First-principles data

According to HSE06@PBE, a 2D slab of tungsten diselenide (in the unit cell of WS2) has a computed energy band gap of 1.9 eV.

At the HSE06@PBE level, GeSiO4 (space group Cmmm) (at 6 GPa) shows a computed energy band gap of 5.0 eV.

According to DFT-r2SCAN, Hf2ZrCN (space group R3m) (biaxial ε∥ = -1.5%, (0001) plane) has a computed energy band gap of 0.0 eV.

According to DFT-PBEsol, HfZr3S8 (space group I-42m) has a computed energy band gap of 0.8 eV.

According to HSE06@PBE, rutile HfO2 (space group P42/mnm) has a computed energy band gap of 5.7 eV. In experiments on HfO2 (amorphous), the band gap is 5.7 eV (electron energy loss spectroscopy).

At the HSE03 level, BaCaTi2O6 (space group P4mm) shows a computed energy band gap of 3.3 eV.

At the DFT-r2SCAN level, Ga5PAs4 (space group R3m) (biaxial ε∥ = +1%, (0001) plane) shows a computed energy band gap of 1.0 eV. Experiment gives unstrained GaP0.2As0.8 (alloy, F-43m) a band gap of 1.65 eV (300 K, direct, electroreflectance).

At the DFT-HSE06 level, Ti2Si3C5 (space group P3m1) (at 10 GPa) shows a computed energy band gap of 2.0 eV.